Simulation summary

In$_{2}$O$_{3}$ (space group Ia-3) with 6.25% of the In atoms replaced by P (1.9×10²¹ cm⁻³), neutral periodic dopants (6 O neighbours), undoped r2SCAN lattice, 2 site symmetry
functional: r²SCAN
remark: not checked against measurements; the host is distorted throughout the cell
Δa/a per unit doping concentration: 1.89 Å^3
theoretical strain-induced band-gap shift (dopant lattice strain only): -0.061 eV